Computed values

At the SevenNet-0 (machine-learned potential) level, NbTi2Te5Se in Cm (remark: doubtful: it includes the strain energy of another functional's geometry) shows a NbTi₂Te₆–NbTi₂Se₆ mixing energy (C2/m endmembers as reference) of -10.49 meV atom⁻¹.